{"formula": "amorphous Ga-Zn oxide (Ga:Zn = 1:2)", "case": "O atom (bonded to 1 Ga and 3 Zn; 3.89 Å from the defect) at an O vacancy (charge 0; the missing O was bonded to 2 Ga and 1 Zn; nearest metals Zn at 1.5 Å, Ga at 1.9 Å, Ga at 2.4 Å, Zn at 3.2 Å and Zn at 3.4 Å)", "xc": "HSE06 on r²SCAN geometries", "remark": "such values missed their lab check; a learned potential made the glass; the sign means little, as η is near 1", "C_Q (e²qQ/h) of ¹⁷O [MHz]": -2.07}
{"formula": "Ga2O3 (amorphous)", "case": "O atom (bonded to 3 Ga; 2.66 Å from the defect) at interstitial H (charge -1; as a hydroxyl; nearest metals Ga at 2.3 Å, Ga at 2.5 Å, Ga at 2.7 Å, Ga at 2.8 Å and Ga at 3.0 Å)", "xc": "LAK on r²SCAN geometries", "remark": "such values missed their lab check; a learned potential made the glass; metals trap two of the electrons; includes a lasting rearrangement of the glass", "C_Q (e²qQ/h) of ¹⁷O [MHz]": 5.19}
{"formula": "amorphous InGaZnO4 quenched at 3 K/ps", "case": "O atom (bonded to 2 In and 1 Ga; to 2 In and 2 Ga without the defect; 3.17 Å from the defect) at an O vacancy holding one H (charge -1; as H on metal; the missing O was bonded to 1 In, 1 Ga and 2 Zn; nearest metals Zn at 1.3 Å, Ga at 1.9 Å, Zn at 1.9 Å, In at 2.6 Å and Ga at 3.2 Å)", "xc": "r²SCAN", "remark": "such values missed their lab check; a learned potential made the glass; it may ionize in a larger cell; metals trap two of the electrons, and in HSE06 such forms are almost never as stable as charge +1", "C_Q (e²qQ/h) of ¹⁷O [MHz]": -3.91, "EFG asymmetry parameter η": 0.88}
{"formula": "a-InGaZnO (In:Ga:Zn = 3:2:1)", "case": "O atom (bonded to 2 Ga and 2 Zn at 1.84 to 2.18 Å), defect-free, melt-quenched sample 7", "xc": "r²SCAN with semicore states", "remark": "such values missed their lab check; a learned potential made the glass", "C_Q (e²qQ/h) of ¹⁷O [MHz]": 3.17}
{"formula": "amorphous In-Zn mixed oxide with a molar In-to-Zn ratio of 2:1", "case": "O atom (bonded to 2 In and 2 Zn; 3.71 Å from the defect) at an O vacancy holding one H (charge +1; as H on metal; the missing O was bonded to 3 In and 1 Zn; nearest metals In at 2.1 Å, In at 2.2 Å, In at 2.5 Å, Zn at 2.7 Å and In at 3.6 Å)", "xc": "HSE06 on r²SCAN geometries", "remark": "such values missed their lab check; a learned potential made the glass; includes a lasting rearrangement of the glass", "C_Q (e²qQ/h) of ¹⁷O [MHz]": -3.24}
{"formula": "amorphous In-Zn mixed oxide with a molar In-to-Zn ratio of 1:1", "case": "O atom (bonded to 4 Zn; 3.16 Å from the defect) at interstitial H (charge -1; as H on metal; nearest metals In at 1.8 Å, In at 2.7 Å, Zn at 2.9 Å, In at 2.9 Å and Zn at 3.5 Å)", "xc": "r²SCAN", "remark": "such values missed their lab check; a learned potential made the glass; the structure isn't a minimum in HSE06; usually not the lowest form at this charge; the sign means little, as η is near 1", "C_Q (e²qQ/h) of ¹⁷O [MHz]": 2.27, "EFG asymmetry parameter η": 0.98}
{"formula": "a-InGaZnO (In:Ga:Zn = 1:2:1)", "case": "O atom (bonded to 2 Ga and 2 Zn; 2.64 Å from the defect) at an O vacancy (charge +2; the missing O was bonded to 2 Ga and 1 Zn; nearest metals Ga at 1.9 Å, Zn at 2.3 Å, Ga at 2.6 Å, Zn at 3.2 Å and Zn at 3.2 Å)", "xc": "HSE06 on r²SCAN geometries", "remark": "such values missed their lab check; a learned potential made the glass", "C_Q (e²qQ/h) of ¹⁷O [MHz]": 2.55}
{"formula": "amorphous In-Zn mixed oxide with a molar In-to-Zn ratio of 1:2", "case": "O atom (bonded to 1 In and 3 Zn; 2.58 Å from the defect) at an O vacancy (charge 0; the missing O was bonded to 4 Zn; nearest metals Zn at 1.4 Å, Zn at 1.6 Å, Zn at 1.7 Å, Zn at 2.3 Å and Zn at 3.1 Å)", "xc": "r²SCAN", "remark": "such values missed their lab check; a learned potential made the glass", "C_Q (e²qQ/h) of ¹⁷O [MHz]": -3.98, "EFG asymmetry parameter η": 0.65}
{"formula": "amorphous In2O3", "case": "O atom (bonded to 3 In at 2.02 to 2.12 Å) (the higher in coupling of 2 such), defect-free, quenched sample 6", "xc": "r²SCAN with semicore states", "remark": "such values missed their lab check; a learned potential made the glass", "C_Q (e²qQ/h) of ¹⁷O [MHz]": 6.05}
{"formula": "a-InGaZnO (In:Ga:Zn = 2:3:1)", "case": "O atom (bonded to 1 In and 2 Ga; 3.26 Å from the defect) at an O vacancy (charge 0; the missing O was bonded to 2 Ga and 1 Zn; nearest metals Ga at 1.5 Å, Zn at 1.8 Å, In at 2.5 Å, Ga at 3.0 Å and Zn at 3.2 Å)", "xc": "r²SCAN", "remark": "such values missed their lab check; a learned potential made the glass", "C_Q (e²qQ/h) of ¹⁷O [MHz]": 4.12, "EFG asymmetry parameter η": 0.71}
{"formula": "amorphous In-Ga-Zn oxide (In:Ga:Zn = 2:1:3)", "case": "O atom (bonded to 1 In, 1 Ga and 1 Zn; 3.31 Å from the defect) at an O vacancy (charge 0; the missing O was bonded to 1 Ga and 2 Zn; nearest metals Ga at 1.4 Å, Zn at 1.5 Å, Zn at 2.1 Å, Zn at 3.1 Å and In at 3.5 Å)", "xc": "r²SCAN", "remark": "such values missed their lab check; a learned potential made the glass", "C_Q (e²qQ/h) of ¹⁷O [MHz]": 3.19, "EFG asymmetry parameter η": 0.44}
{"formula": "amorphous In-Ga oxide (In:Ga = 1:5)", "case": "O atom (bonded to 3 Ga; 3.18 Å from the defect) at interstitial H (charge -1; as H on metal; nearest metals Ga at 1.5 Å, Ga at 3.0 Å, Ga at 3.0 Å, Ga at 3.2 Å and Ga at 3.3 Å)", "xc": "LAK on r²SCAN geometries", "remark": "such values missed their lab check; a learned potential made the glass; usually not the lowest form at this charge", "C_Q (e²qQ/h) of ¹⁷O [MHz]": 4.57}
{"formula": "amorphous Ga-Zn mixed oxide with a molar Ga-to-Zn ratio of 1:1", "case": "O atom (bonded to 1 Ga and 2 Zn; 3.84 Å from the defect) at interstitial H (charge -1; as H on metal; nearest metals Zn at 1.6 Å, Ga at 1.8 Å, Zn at 2.4 Å, Ga at 3.0 Å and Zn at 3.1 Å)", "xc": "r²SCAN", "remark": "such values missed their lab check; a learned potential made the glass; usually not the lowest form at this charge; the sign means little, as η is near 1", "C_Q (e²qQ/h) of ¹⁷O [MHz]": 3.64, "EFG asymmetry parameter η": 0.99}
{"formula": "amorphous In-Ga-Zn oxide (In:Ga:Zn = 4:1:1)", "case": "O atom (bonded to 2 In and 1 Ga at 1.81 to 2.22 Å), defect-free, quenched sample 5", "xc": "r²SCAN with semicore states", "remark": "such values missed their lab check; a learned potential made the glass", "C_Q (e²qQ/h) of ¹⁷O [MHz]": 4.43}
{"formula": "a-InGaZnO (In:Ga:Zn = 3:1:1)", "case": "O atom (bonded to 4 In at 2.12 to 2.31 Å), defect-free, melt-quenched sample 7", "xc": "r²SCAN with semicore states", "remark": "such values missed their lab check; a learned potential made the glass", "C_Q (e²qQ/h) of ¹⁷O [MHz]": 3.12}
{"formula": "a-InGaZnO (In:Ga:Zn = 1:4:1)", "case": "O atom (bonded to 2 Ga and 1 Zn; 3.78 Å from the defect) at interstitial H (charge -1; as H on metal; nearest metals In at 1.9 Å, In at 2.1 Å, Ga at 2.8 Å, In at 3.0 Å and Ga at 3.0 Å)", "xc": "HSE06 on r²SCAN geometries", "remark": "such values missed their lab check; a learned potential made the glass; usually not the lowest form at this charge", "C_Q (e²qQ/h) of ¹⁷O [MHz]": 4.18}
{"formula": "a-InGaZnO (In:Ga:Zn = 2:1:1)", "case": "O atom (bonded to 3 In and 1 Ga; 2.61 Å from the defect) at an O vacancy holding one H (charge +1; as H on metal; the missing O was bonded to 1 In, 2 Ga and 1 Zn; nearest metals Ga at 1.8 Å, Zn at 1.8 Å, In at 2.2 Å, Ga at 2.9 Å and In at 3.7 Å)", "xc": "HSE06 on r²SCAN geometries", "remark": "such values missed their lab check; a learned potential made the glass; the sign means little, as η is near 1", "C_Q (e²qQ/h) of ¹⁷O [MHz]": 1.74}
{"formula": "amorphous Ga-Zn mixed oxide with a molar Ga-to-Zn ratio of 2:1", "case": "O atom (bonded to 2 Ga and 1 Zn; 3.49 Å from the defect) at interstitial H (charge -1; as H on metal; nearest metals Ga at 1.6 Å, Ga at 2.5 Å, Zn at 2.6 Å, Ga at 2.9 Å and Ga at 3.1 Å)", "xc": "HSE06 on r²SCAN geometries", "remark": "such values missed their lab check; a learned potential made the glass; usually not the lowest form at this charge", "C_Q (e²qQ/h) of ¹⁷O [MHz]": 5.51}
{"formula": "a-InGaZnO (In:Ga:Zn = 5:1:3)", "case": "O atom (bonded to 2 In and 2 Zn; 3.07 Å from the defect) at an O vacancy with one H 3.7 Å away (charge +1; as H on metal; the missing O was bonded to 3 In and 1 Zn; the metals nearest to the vacant site are Zn at 1.6 Å, In at 2.1 Å, In at 2.6 Å, Zn at 3.0 Å and In at 3.0 Å)", "xc": "LAK on r²SCAN geometries", "remark": "such values missed their lab check; a learned potential made the glass", "C_Q (e²qQ/h) of ¹⁷O [MHz]": -2.47}
{"formula": "a-InGaZnO (In:Ga:Zn = 3:1:2)", "case": "O atom (bonded to 1 In and 2 Ga; 2.69 Å from the defect) at an O vacancy holding one H (charge -1; as H on metal; the missing O was bonded to 1 In and 2 Zn; nearest metals Zn at 1.8 Å, In at 1.9 Å, Zn at 1.9 Å, In at 3.1 Å and Ga at 3.5 Å)", "xc": "HSE06 on r²SCAN geometries", "remark": "such values missed their lab check; a learned potential made the glass; it may ionize in a larger cell; metals trap two of the electrons, and in HSE06 such forms are almost never as stable as charge +1", "C_Q (e²qQ/h) of ¹⁷O [MHz]": 4.79}
{"formula": "amorphous In-Zn mixed oxide with a molar In-to-Zn ratio of 1:5", "case": "O atom (bonded to 4 Zn; 3.43 Å from the defect) at interstitial H (charge -1; as H on metal; nearest metals Zn at 1.7 Å, Zn at 1.7 Å, Zn at 1.7 Å, Zn at 3.3 Å and Zn at 3.4 Å)", "xc": "HSE06 on r²SCAN geometries", "remark": "such values missed their lab check; a learned potential made the glass; usually not the lowest form at this charge", "C_Q (e²qQ/h) of ¹⁷O [MHz]": -4.62}
{"formula": "a-InGaZnO (In:Ga:Zn = 2:1:2)", "case": "O atom (bonded to 1 Ga and 2 Zn; 2.77 Å from the defect) at interstitial H (charge -1; as H on metal; nearest metals Zn at 1.6 Å, Ga at 2.9 Å, In at 3.0 Å, Zn at 3.0 Å and In at 3.5 Å)", "xc": "LAK on r²SCAN geometries", "remark": "such values missed their lab check; a learned potential made the glass; usually not the lowest form at this charge", "C_Q (e²qQ/h) of ¹⁷O [MHz]": 4.71}
{"formula": "a-InGaZnO (In:Ga:Zn = 1:3:6)", "case": "O atom (bonded to 2 Ga and 1 Zn; 3.71 Å from the defect) at interstitial H (charge +1; as a hydroxyl; nearest metals Zn at 2.3 Å, Zn at 2.4 Å, Zn at 2.8 Å, Zn at 2.9 Å and In at 2.9 Å)", "xc": "r²SCAN", "remark": "such values missed their lab check; a learned potential made the glass", "C_Q (e²qQ/h) of ¹⁷O [MHz]": 5.85, "EFG asymmetry parameter η": 0.54}
{"formula": "amorphous In-Ga-Zn oxide (In:Ga:Zn = 1:1:4)", "case": "O atom (bonded to 1 Ga and 3 Zn; 3.22 Å from the defect) at interstitial H (charge -1; as a hydroxyl; nearest metals Zn at 2.3 Å, Zn at 2.5 Å, Zn at 2.5 Å, Zn at 2.6 Å and Ga at 2.9 Å)", "xc": "r²SCAN", "remark": "such values missed their lab check; a learned potential made the glass; it may ionize in a larger cell; metals trap two of the electrons, and in HSE06 such forms are almost never as stable as charge +1; includes a lasting rearrangement of the glass", "C_Q (e²qQ/h) of ¹⁷O [MHz]": -1.81, "EFG asymmetry parameter η": 0.78}